First-principles data

With r²SCAN+rVV10, we obtain for BePH in C2/m, #12 an energy of formation of -0.18 eV per atom. With r2SCAN meta-GGA, we obtain for CaZr(PO4)2 in Pnma, #62 a distance to the next valence band of 0.00 eV. Calculations on Li5Ni3Mn2O10 in P-1 with r²SCAN+U yield an electron mass (at 16° from [101]) of 3.5 m_e, an electron mass (at 21° from the normal to the bc plane) of 9.8 m_e and an electron mass (at 25° from the normal to the ac plane) of 40 m_e. Calculations on Sr3RuN3 in P63/m with r2SCAN meta-GGA yield a calculated band gap of 0.00 eV.